Computed values

We ran DFT (LDA) on Al2InSb3 (Cmc21) (remark: doubtful: it includes the strain energy of another functional's geometry) and found that its ΔE_mix vs. P63mc InSb and P63mc AlSb is -0.956 meV per atom.